Simulation summary

A Ga atom (with a share of the trapped electrons; neighbours O at 1.84, 1.88 and 1.89 Å; nearest metal Zn at 2.56 Å; 1.67 Å from the defect) at an O vacancy holding one H (charge -1; as H on metal; the missing O was bonded to 1 Ga and 2 Zn; nearest metals Zn at 1.3 Å, Zn at 1.6 Å, Ga at 1.7 Å, In at 3.1 Å and Zn at 3.5 Å) in a-InGaZnO4 (low density, 5.24 g/cc) was studied in r2SCAN meta-GGA (remark: such values missed their lab check; a learned potential made the glass; metals trap two of the electrons, and in HSE06 such forms are almost never as stable as charge +1), where its quadrupole coupling C_Q of ⁷¹Ga equals -8.0 MHz and its field-gradient asymmetry η equals 0.56.